Calculated properties

Crystal  Case  Theory  Remark  Binding energy of H relative to interstitial H at 5.8 Å into the amorphous InGaZn4O7, positive for bound, EF at the a-InGaZn4O7 midgap [eV]
carbon substituting for oxygen together with added hydrogen near the amorphous HfO2/amorphous InGaZn4O7 interface  a-InGaZn4O7 side of interface 1, d = 3.7 Å  HSE06  one site in one model; includes a wider rearrangement of the stack; an unsure charge correction; the passivant doesn't stay bonded at the defect; binding against interstitial H probably comes from the glass's unlike sites, not an attraction; not checked against measurements  1.02